DFT results

trirutile-type NiTa2O6, substitutional Bi on the Ta site (Bi_Ta), 1 in 8; PBEsol+U; net spin magnetisation per cell: 8 μB; largest atomic spin magnetic moment: 1.767 μB
KLaIn2Cl6 (R3), neutral H interstitial (H_i), 30-atom cell; r²SCAN+rVV10; net spin magnetisation per cell: 1 μB; largest atomic spin magnetic moment: 0.123 μB
Ge2Si3C5, sheet; r2SCAN (remark: doubtful); WF: 4.64 eV
Hf3AlN2 (P63/mmc); PBEsol; electronic DOS in a window of about ±0.4 eV centered on the Fermi energy: 0.383 states/eV per atom
TiPtCu4 (F-43m), substitutional Pd on the Pt site (Pd_Pt), 12.5% Pd; r²SCAN+SOC; electronic DOS in a window of about ±0.4 eV centered on the Fermi energy: 0.476 states/eV per atom
(100)-oriented CaMgSb2 surface (Pmmn), 4.4 Å film; HISS; ionization potential: 4.77 eV
(001)-oriented V2TiO5 surface (Cmcm), 9.7 Å film; r2SCAN; γ_surf: 1.18 J/m^2
CaAg8Zn4 (C2/m), neutral Ca interstitial, 26-atom cell; PBEsol; electronic DOS in a window of about ±0.4 eV centered on the Fermi energy: 0.327 states/eV per atom
Ta2Nb3C2N3 (P3m1); r2SCAN; electronic DOS in a window of about ±0.4 eV centered on the Fermi energy: 0.434 states/eV per atom
(110)-oriented Rh3Cu4 surface (I4/mmm), 5.7 Å film; LDA (remark: doubtful: it includes the strain energy of another functional's geometry); γ_surf: 2.73 J/m^2
(101)-oriented K2SCl4Br2 surface (I4/m), 22.7 Å film; r2SCAN; γ_surf: 0.09 J/m^2
Nb4Co3 (P6/mmm); PET-OMat-S (machine-learned potential); bulk elastic modulus: 187 GPa
V2Ni3 (Cmcm); HSEsol; computed VBM–CBM gap: 0.00 eV
BiSeBr (P3m1), freestanding sheet, 2 layers; sX-LDA; computed VBM–CBM gap: 1.65 eV [expt.: bulk BiSeBr (Pnma): optical gap 1.5 eV (light polarised E parallel to c)]
(110)-oriented Sr4O3F2 surface (C2/m), 10.2 Å film; PBEsol+D3; ionization potential: 3.34 eV
Be2SnSiP4 (I-4); r²SCAN+rVV10; direction-averaged hole mass mh (harmonic mean): 0.269 m₀
ordered Cd0.75Hg0.25Te (I-42m), substitutional Bi on the Te site (Bi_Te), 1 in 16; PBEsol; computed HOMO-LUMO energy gap ΔEHL: 0.000 eV
In4Ga3Te6Se (P-1), neutral In self-interstitial (In_i), 28-atom cell, from the pure elements; r2SCAN; E_form: 0.90 eV
SrNbIr2Al (I-4m2), neutral Ir self-interstitial (Ir_i), 25-atom cell; HSE06; electronic DOS in a window of about ±0.4 eV centered on the Fermi energy: 0.482 states/eV per atom
TiPt5, (100) surface slab, about 10 Å thick, with Co for the outermost Pt; PBEsol (remark: doubtful); electronic DOS in a window of about ±0.2 eV centered on the Fermi energy: 1.143 states/eV per atom; spin polarisation near the Fermi level: -57.83 %; largest atomic spin magnetic moment: 1.770 μB
Mo3S4Te2 (Cm); LDA; volume per atom: 19.4 Å³/atom
MgTe (Pmmn); r2SCAN; heat of formation: -0.99 eV atom⁻¹ [expt.: MgTe (wurtzite, P63mc): formation enthalpy -209.2 kJ/mol (298 K)]
CaSnP2O8 (C2/m); r2SCAN; electron effective mass: 0.66 m₀
Al7As4Sb3 (Imm2), neutral Al vacancy (site 1 of 4), 28-atom cell, from the pure elements; SOGGA; E_form: 2.96 eV